At the r2SCAN level, S substituting for Si at the Σ9 (221)[1-10] symmetric tilt grain boundary in fluorite CoSi2 (2.36 solute atoms per nm²) shows a minimum S-Co distance of 2.14 Å, a minimum S-Si distance of 2.22 Å, a Bader charge of the S solute of -0.92 e and a normal expansion relative to the clean grain boundary of 0.01 Å.